Cd2 Te3 Zn1 (P3m1), (0001) biaxial strain, ε∥ = -3.6%, ε⊥ = 0 by HSE06@PBE -> calculated Eg 1.42 eV
LiAsF6 (R-3) by GW (G0W0 from PBE) -> calculated Eg 9.97 eV
Be1 Pb1 S1 Se1 (P3m1) by r²SCAN -> calculated Eg 0.62 eV
Ge3 Pb1 Si2 (C222) by GGA-PBE -> calculated Eg 0.00 eV
O8 Si1 Ti1 Zr2 (Cmmm), -2% [100] uniaxial strain by r²SCAN -> calculated Eg 2.11 eV
Ge1 Si1 (Cm), (010) biaxial strain, ε = +1.6% by GW (G0W0 from PBEsol) -> calculated Eg 0.81 eV [experimental value: Si0.5Ge0.5 (alloy, amorphous): optical gap = 1.45 eV (film, hydrogenated a-Si,Ge:H, about 50 at.% Ge, glow discharge, Tauc plot)]
Mn3 Pt2 W3 (P-6m2), (11-20) biaxial strain, ε∥ = +3%, ε⊥ = 0 by LDA -> calculated Eg 0.00 eV
Cd3 S2 Sn1 Te2 (P4/mmm) by vdW-DF-cx -> calculated Eg 0.00 eV